Simulation summary

## hydroxylated (-111) face of monoclinic-phase ZrO2 bearing 4.5 bridging OH groups per square nanometer, surface Zr atom (bonded to 6 O, and to O of the adsorbate; 1.5 Å below the adsorbate-free surface's top heavy atom) beside the adsorbed product of the step O-Zr(NEtMe)3* + H2O → O-Zr(NEtMe)2(OH)* + HNEtMe (earlier: Zr(NEtMe)4 binds at O-H and loses NEtMe as HNEtMe), at a coverage of 0.75/nm²
r²SCAN on r²SCAN+rVV10 geometries results
remark: the product may have lower forms
ground-state q_Bader(Zr): 2.67 e
final-state partial charge on Zr from Bader analysis, including the charge of the core hole: 2.73 e

## AlN [P63mc], Zr on Al's site at the I2 stacking fault on (0001), charge +1
r²SCAN results
Q_Bader(Zr), site nearest the fault plane: 2.28 e
distance between zirconium and its closest atom, for Zr on the site nearest the fault plane: 2.039 Å
net atomic charge of Zr from Bader analysis, far from the fault: 2.31 e
nearest-neighbor distance of Zr far from the fault: 2.038 Å

## HfZrO4 (hafnium zirconate) [Pc, No. 7], pair made of hydrogen in an interstitial position and carbon on the oxygen site, +1 charge state, polar o-phase, Hf and Zr ordered on alternate (001) planes, O site with O–Zr = 2.04–2.16 Å (×2) and O–Hf = 2.13 Å (×1)
r²SCAN results
Zr Bader charge (one atom, 2.8 Å from the defect center): 2.64 e
Zr Bader charge (one atom, 2.9 Å from the defect center): 2.67 e
O Bader charge averaged over 2 atoms located 2.9 Å from the center of the defect: -1.34 e
Hf Bader charge (one atom, 3.0 Å from the defect center): 2.66 e
Zr Bader charge (one atom, 3.1 Å from the defect center): 2.67 e
O Bader charge (one atom, 3.2 Å from the defect center): -1.30 e

## TiN(111)/orthorhombic Hf0.5Zr0.5O2/TiN(111) stack, Zr atom (bonded to 7 O at 2.02 to 2.36 Å; 5.3 Å into the orthorhombic Hf0.5Zr0.5O2 from the electrode's outer plane that the polarization points away from) (the higher in binding energy of 2 such) in a stack
r²SCAN results
remark: one small model of the interface; the stack's own moments are left out
q_Bader(Zr) in the ground state: 2.68 e